Task: estimate the LAK on r2SCAN geometries result for a Zn atom (bonded to 4 O; 2.07 Å from the defect) at an O vacancy (charge +2; the missing O was bonded to 1 Ga and 3 Zn; nearest metals Zn at 2.1 Å, Zn at 2.1 Å, Ga at 2.1 Å, Zn at 2.3 Å and Ga at 3.1 Å) in InGaZnO4 with an amorphous structure (remark: such values missed their lab check; a learned potential made the glass; the sign means little, as η is near 1).
Answer: QCC C_Q for Zn-67 -22.8 MHz